DFT results

- intermetallic SrMgAu2Sn (I-4m2, no. 119): PBEsol (remark: without LO-TO splitting) maximum zone-center phonon frequency (no LO-TO splitting) 228 1/cm
- CdLaCuGa2 (I-4m2): PBEsol elastic constant C33 127.6 GPa, elastic constant C44 52.14 GPa, unscreened plasma energy averaged over polarisation directions 5.296 eV, ab-plane unscreened plasma frequency 4.925 eV, ħω_p,c 5.971 eV, directionally averaged resistivity–mean free path product 13.90 10⁻¹⁶ Ω m²